DFT results

Cu7Ag (Cmmm)
functional: HSE12
density of states N(E) averaged over approximately E_F ± 0.4 eV: 0.205 states/eV per atom

VTi2O4 (Fdd2), (100)-oriented surface, 4.7 Å thick film
functional: HSE06
largest local spin magnetic moment μ_spin: 1.421 Bohr magnetons

Zn2Fr2Te3 (C2/m), (010)-oriented surface, 6.7 Å thick film
functional: r2SCAN
remark: doubtful: the cell's symmetry or starting geometry may have kept it from a lower structure
valence band maximum below the vacuum level: 4.08 eV

CrAu8 (I4/mmm), (100) surface, 8.6 Å film
functional: r2SCAN
E_surf: 1.10 J/m2

AuRb2Cl (R-3m), (10-10)-oriented surface, 6.8 Å thick film
functional: PBEsol
valence band maximum below the vacuum level: 4.27 eV

Sn8InCu4Au3 (P3m1)
functional: r2SCAN
density of states N(E) averaged over approximately E_F ± 0.4 eV: 0.379 states/eV per atom

Sr2Ru3O8 (C2/m), (110) surface, 5.4 Å film
functional: PBEsol
net spin moment: 0.01 μB/atom

TaAlMg2N4 (Pmn2_1)
functional: r²SCAN0
calculated max. energy gap near E_F: 5.659 eV
calculated gap between the highest occupied and lowest unoccupied levels: 5.659 eV

CuCsS (Cmcm), neutral V_Cs defect, simulation box of 36 atoms
functional: r²SCAN+D4
calculated max. energy gap near E_F: 1.840 eV
calculated gap between the highest occupied and lowest unoccupied levels: 0.000 eV

distorted perovskite calcium hafnium sulfide, (100)-oriented surface, 7.0 Å thick film
functional: PBEsol
valence band maximum below the vacuum level: 5.92 eV

Cr2FeAl (F-43m), (110) surface, 6.0 Å film
functional: optB86b-vdW
remark: doubtful
density of states N(E) averaged over approximately E_F ± 0.2 eV: 0.983 states/eV per atom
spin polarization near the Fermi level: -11.53 %
largest local spin magnetic moment μ_spin: 2.578 Bohr magnetons

Pt4Ti3Si4 (C2/m)
functional: SCAN
density of states N(E) averaged over approximately E_F ± 0.4 eV: 0.469 states/eV per atom

AuCa2Ge2 (C2/m), (010)-oriented surface, 6.6 Å thick film
functional: r2SCAN
vacuum work function: 3.64 eV

Rh4MnTi5 (P4/mmm), (110)-oriented surface, 4.2 Å thick film
functional: PBEsol
remark: doubtful
density of states N(E) averaged over approximately E_F ± 0.2 eV: 1.021 states/eV per atom

Pt3AuZn2 (P4/mmm), neutral Pt vacancy (next to 4 Au, 4 Pt and 4 Zn), 24-atom cell
functional: HSEsol
density of states N(E) averaged over approximately E_F ± 0.4 eV: 0.253 states/eV per atom

Ag3ZrSc4 (P4/mmm), neutral V_Ag defect (14-fold site), 32 atoms per supercell, pure elements as reference
functional: r²SCAN+SOC
remark: doubtful: it includes the strain energy of another functional's geometry
E_f: 1.45 eV